Compound & Symmetry & Method & Shear modulus G [GPa] & Young's modulus of elasticity [GPa] \\
\hline
CaCoO₁₂P₃Ti & R3c, No. 161 & r2SCAN & 56 & 147 \\
AgCrS₄Zr & Imma, No. 74 & r2SCAN & 26 & 71 \\
GeLa₂Pt₃ & Pmm2, No. 25 & r²SCAN+rVV10 & 20 & 58 \\
CaGe₃Ir & I4mm, No. 107 & r2SCAN & 38 & 101 \\
BaCaTe₄ & I422, No. 97 & r²SCAN+rVV10 & 13 & 36 \\
Sc2VPd9 & P4/mmm & r2SCAN & 74 & 194 \\
Hf₂N₂Zr & R-3m, No. 166 & r2SCAN & 143 & 352 \\
C₄NbZr₃ & R-3m, No. 166 & r²SCAN+rVV10 & 190 & 456 \\